| crystal | space group | system | observed | method | result |
|---|---|---|---|---|---|
| Rb4SSe | P4/mmm | (101) surface, 4.5 Å film | - | PBEsol | electron affinity (EA) 1.2 eV |
| Si (1 1 0) surface | No. 12 | film thickness: 10.8 Å, termination: H | bulk Si (diamond structure, Fd-3m): band gap = 1.12 eV | HISS | computed VBM–CBM gap 2.9 eV |